Simulation summary

Compound  Symmetry  System  Functional  Remark  ¹⁷O principal hyperfine coupling constant (smallest in magnitude) [MHz]  Intermediate-magnitude principal value of the ¹⁷O hyperfine tensor [MHz]  Oxygen-17 hyperfine interaction tensor eigenvalue farthest from zero [MHz]  Core spin-polarisation contribution to A_iso(¹⁷O) [MHz]
HfO2  Pca21  Si on Hf's site next to interstitial O, charge -1, spin 1/2, about C1 symmetry, nucleus: O with 1 O at 1.98 Å and 3 Hf at 2.03 to 2.19 Å, 1.98 Å from the atom with the most spin  HSE06  this charge is never the stable one; the electron may be partly the host's own  11.9  12.5  -219  66.2
MgO  Fm-3m  Ga on Mg's site next to a vacancy of O, charge 0, spin 1/2, about C4v symmetry, nucleus: O with 5 Mg at 2.03 to 2.11 Å and 1 Ga at 2.23 Å, 2.23 Å from the atom with the most spin, mean of 4 alike  HSE06  -  -46.6  -47.1  -66.2  4.11
monoclinic ZrO2  #14  Al_Zr–H_i center, charge +1, spin 1/2, about C1 symmetry, nucleus: O with 1 Al at 1.96 Å and 3 Zr at 2.14 to 2.34 Å, 2.7 Å from the atom with the most spin  HSE06  a lower, rearranged state exists  0.82  0.93  -13.2  3.65
α-Al2O3  -  Pt_Al, charge 0, spin 1/2, about C1 symmetry, nucleus: O with 3 Al at 1.87 to 2.04 Å and 1 Pt at 2.03 Å, 2.03 Å from the atom with the most spin  HSE06  -  -9.99  -10.1  -21.1  2.19